Calculated properties

At the RPBE on rescaled r2SCAN geometries level, a pair of substitutional manganese atoms on the Co sublattice of cobalt (Co) in Fm3̄m (108-atom host supercell) (remark: the same calculation in r2SCAN missed its lab check on indium's pairs in Cu and Ag) shows a binding energy (most stable structure identified, positive for attraction and negative for repulsion) of -0.011 eV.

According to rev-vdW-DF2 on r2SCAN+rVV10 geometries, one Ru atom on free-standing monolayer 1H-MoTe2 with two Te vacancies, one in each face and as close as they can be (remark: the same calculation in r2SCAN+rVV10 missed its lab check) has an Eb at the lowest-energy site, relative to the free atom (positive = bound) of 5.94 eV, a transition-state energy relative to the isolated atom, for passage through the sheet of -5.37 eV, a ΔE at the most stable site, relative to an adatom on the defect-free sheet of -2.93 eV and a transition-state energy of through-layer migration, adatom on the pristine layer as reference of -2.36 eV.

According to PBEsol on rescaled r2SCAN geometries, the W-P complex formed by replacing two Cu atoms with one W and one P in copper (Cu) in Fm3̄m (108-site supercell, pair separation 4.45 Å, lattice-site separation 4.37 Å, 2 common host neighbors) (remark: the same calculation in r2SCAN missed its lab check on indium's pairs in Cu and Ag) has an Eb (positive if bound) of 0.071 eV.

According to RPBE on r2SCAN+rVV10 geometries, one iridium atom on a suspended hexagonal BN single layer with a four-atom nanopore centred on a missing N site, its three neighbours also missing (remark: the same calculation in r2SCAN+rVV10 missed its lab check) has an Eb at the lowest-energy site, relative to the free atom (positive = bound) of 6.65 eV and a ΔE at the most stable site, relative to an adatom on the defect-free sheet of -6.42 eV.

According to r2SCAN+rVV10, one Cr atom on free-standing graphene with a six-atom hole (one ring) whose 6 rim atoms are replaced by N (remark: this method missed its lab check) has an Eb at the lowest-energy site, relative to the free atom (positive = bound) of 4.50 eV, a relative energy of the deepest site (zero: Cr atom in its bulk) of -0.75 eV and a ΔE at the most stable site, relative to an adatom on the defect-free sheet of -4.08 eV.

According to r2SCAN+rVV10, one Ni atom on free-standing monolayer 1H-MoS2 with three empty S columns about one ring (remark: this method missed its lab check) has an Eb at the lowest-energy site, relative to the free atom (positive = bound) of 4.58 eV, a transition-state energy relative to the isolated atom, for passage through the sheet of -3.88 eV, a relative energy of the deepest site (zero: Ni atom in its bulk) of 0.27 eV, a relative energy of the pass-through transition state (zero: Ni atom in its bulk) of 0.97 eV, a ΔE at the most stable site, relative to an adatom on the defect-free sheet of -1.31 eV and a transition-state energy of through-layer migration, adatom on the pristine layer as reference of -0.61 eV.

At the rev-vdW-DF2 on r2SCAN+rVV10 geometries level, a single Fe adatom on suspended graphene with a Stone–Wales (55-77) defect (remark: the same calculation in r2SCAN+rVV10 missed its lab check) shows an Eb at the lowest-energy site, relative to the free atom (positive = bound) of 1.30 eV, a transition-state energy relative to the isolated atom, for passage through the sheet of 0.91 eV, a ΔE at the most stable site, relative to an adatom on the defect-free sheet of -0.76 eV and a transition-state energy of through-layer migration, adatom on the pristine layer as reference of 1.46 eV.

According to rev-vdW-DF2 on r2SCAN+rVV10 geometries, one Rh atom on free-standing pristine monolayer 1H-MoS2, at 2% biaxial tension (remark: the same calculation in r2SCAN+rVV10 missed its lab check) has an Eb at the lowest-energy site, relative to the free atom (positive = bound) of 3.39 eV and a transition-state energy relative to the isolated atom, for passage through the sheet of -0.57 eV.

At the r2SCAN+rVV10 level, one Cu atom on free-standing graphene with a single C vacancy, at 6% biaxial tension (remark: this method missed its lab check) shows an Eb at the lowest-energy site, relative to the free atom (positive = bound) of 5.49 eV, a transition-state energy relative to the isolated atom, for passage through the sheet of -5.27 eV, a relative energy of the deepest site (zero: Cu atom in its bulk) of -1.35 eV, a relative energy of the pass-through transition state (zero: Cu atom in its bulk) of -1.14 eV, a ΔE at the most stable site, relative to an adatom on the defect-free sheet of -4.60 eV and a transition-state energy of through-layer migration, adatom on the pristine layer as reference of -4.39 eV.

At the r2SCAN+rVV10 level, Ca single atom on pristine 1H-phase WS₂ monolayer, free-standing (remark: this method missed its lab check) shows an Eb at the lowest-energy site, relative to the free atom (positive = bound) of 1.22 eV, a transition-state energy relative to the isolated atom, for passage through the sheet of 6.12 eV, a relative energy of the deepest site (zero: Ca atom in its bulk) of 1.02 eV and a relative energy of the pass-through transition state (zero: Ca atom in its bulk) of 8.36 eV.

According to RPBE on r2SCAN+rVV10 geometries, one Zn atom on a free-standing trigonal-prismatic (1H) MoSe₂ monolayer missing one Se atom from its upper face (remark: the same calculation in r2SCAN+rVV10 missed its lab check) has an Eb at the lowest-energy site, relative to the free atom (positive = bound) of 0.21 eV, a transition-state energy relative to the isolated atom, for passage through the sheet of 3.85 eV, a ΔE at the most stable site, relative to an adatom on the defect-free sheet of -0.35 eV and a transition-state energy of through-layer migration, adatom on the pristine layer as reference of 3.71 eV.

At the rev-vdW-DF2 on r2SCAN+rVV10 geometries level, one Ti atom on free-standing graphene with a divacancy (remark: the same calculation in r2SCAN+rVV10 missed its lab check) shows an Eb at the lowest-energy site, relative to the free atom (positive = bound) of 7.05 eV, a transition-state energy relative to the isolated atom, for passage through the sheet of -5.75 eV, a ΔE at the most stable site, relative to an adatom on the defect-free sheet of -5.29 eV and a transition-state energy of through-layer migration, adatom on the pristine layer as reference of -3.98 eV.